{"compound": "ordered YAs0.75Sb0.25", "space_group": "Cmmm", "method": "PET-OMAD-S (machine-learned potential)", "bulk modulus K [GPa]": 72}
{"compound": "Ba2LiNS", "space_group": "P4/mmm", "method": "PET-OMat-S (machine-learned potential)", "bulk modulus K [GPa]": 44}
{"compound": "KRhSe2", "space_group": "R-3m", "method": "MACE-MPA-0 (machine-learned potential)", "bulk modulus K [GPa]": 52}
{"compound": "SnGeSTe", "space_group": "Pmn21", "method": "DFT-LDA", "bulk modulus K [GPa]": 33}
{"compound": "Mg2SrH6", "space_group": "P4/mmm", "method": "N12", "bulk modulus K [GPa]": 44}
{"compound": "Au7Sn", "space_group": "Fm-3m", "method": "HSE06 hybrid DFT", "bulk modulus K [GPa]": 131}
{"compound": "TiNbC", "space_group": "P4/nmm", "method": "GGA-PBEsol", "bulk modulus K [GPa]": 205}
{"compound": "Sn2AsTe", "space_group": "R-3m", "method": "GGA-PBEsol", "bulk modulus K [GPa]": 59}
{"compound": "YSc5WO12", "space_group": "P1", "method": "GGA-PBEsol", "bulk modulus K [GPa]": 172}
{"compound": "Ag2Sr4N", "space_group": "I4/mmm", "method": "GGA-PBEsol", "bulk modulus K [GPa]": 34}
{"compound": "Au4Pt4Rh", "space_group": "I4/mmm", "method": "GGA-PBEsol", "bulk modulus K [GPa]": 231}
{"compound": "BaPdN", "space_group": "P42/mmc", "method": "GGA-PBEsol", "bulk modulus K [GPa]": 90}